Calculated properties

HSE06 ΔSCF on r2SCAN+rVV10 geometries predicts that an N atom (in C6H19HfN4; bonded to H, N and Hf; accepting an H bond from O) of the adsorbed product of the step O-Hf(NEtMe)3* + N2H4 → O-Hf(NEtMe)2(NHNH2)* + HNEtMe (earlier: Hf(NEtMe)4 binds at O-H and loses NEtMe as HNEtMe) on α-cristobalite SiO2(101) with 4.9 single silanols per nm² (coverage 0.61 per nm²) (remark: not checked against measurements; the product may have lower forms) has a N 1s core-electron binding energy shift (ΔCEBE) relative to N bound to 2 H and N in an isolated N₂H₄ molecule of -1.39 eV.